When a two-dimensional crystal of Ga1 In1 S2 (lattice fixed to that of InGaSe$_2$) is calculated with rSCAN (remark: doubtful), the directionally averaged hole effective mass (harmonic mean) is 2.538 m₀. When W2CoNi (P4/mmm) is calculated with DFT (PBEsol) (remark: not the ground state), the crystal density is 15.50 g cm⁻³, the mean distance to the closest neighbouring atom is 2.582 Å, the a is 3.156 Å and the W-site bond length averaged over the 14 nearest neighbours is 2.752 Å. We ran GFN1-xTB (tight binding) on Ge1 Si7 (#160) and found that its directionally averaged hole effective mass (harmonic mean) is 0.287 m₀. We ran DFT (PBEsol) on a two-dimensional crystal of Br1 N1 Zr1 (lattice fixed to that of ZrNCl) and found that its mean distance to the closest neighbouring atom is 2.363 Å, its vertical height h between the lowest and highest atoms is 6.556 Å and its Br-site bond length averaged over the 6 nearest neighbours is 3.019 Å. We ran DFT-LDA on C3 Ge1 Pb4 (#156) (remark: doubtful: it includes the strain energy of another functional's geometry) and found that its formation enthalpy is 1.30 eV atom⁻¹. When K2 S6 Sb2 Zr1 (#147) is calculated with MACE-MPA-0 (machine-learned potential), the formation enthalpy is -0.94 eV atom⁻¹. When InBiF4 (Cmmm) is calculated with DFT (r2SCAN), the electron effective mass m* is 0.70 m₀. We ran DFT (PBE) on Ge3 Ir1 La1 (#107) (P = 4 GPa) and found that its min. optical phonon freq. at Γ (imag. as negative) is 93.33 1/cm. When ilmenite NaSbO3 (R-3) is calculated with hybrid DFT (HSE06), the computed E$_g$ is 4.50 eV. Experiment gives it a band gap of 3.6 eV (ilmenite). When tetragonal PbTiO3 (P4mm) (+1.2% biaxial strain in the (100) plane) is calculated with DFT (PBE), the ΔE vs. the undeformed cell is 1.200 meV atom⁻¹ and the half-trace of the in-plane stress tensor (compression negative) is 1.266 GPa. When Ga1 O4 Ta1 (#36) is calculated with DFT (PBE) (remark: doubtful), the directionally averaged hole effective mass (harmonic mean) is 1.440 m₀. We ran SevenNet-l3i5 (machine-learned potential) on PbCd4Te5 (C2/m) and found that its formation enthalpy is -0.32 eV atom⁻¹. When C4 Si3 Ta1 (#156) (+1.6% [11$\bar{2}$0] uniaxial strain) is calculated with DFT (PBEsol), the unit-cell parameter c is 21.07 Å, the crystal density is 5.723 g cm⁻³, the mean distance to the closest neighbouring atom is 1.928 Å, the min. Si–1NN distance is 1.893 Å, the longest center-to-vertex distance in the Si coordination polyhedron is 1.925 Å and the ⟨ε$_⊥$⟩ is -0.308 %. We ran PBE+D3 on cubic antiperovskite Li$_3$OCl (remark: without LO-TO splitting) and found that its ω$_{max}$(Γ) is 593 1/cm. We ran DFT (PBE) on Bi1 Ga1 In2 O6 (#146) and found that its electron effective mass m* is 1.06 m₀. When Al1 Ga2 In1 Se6 (#8) is calculated with MACE-MPA-0 (machine-learned potential), the cell volume per atom is 24.6 Å3/atom.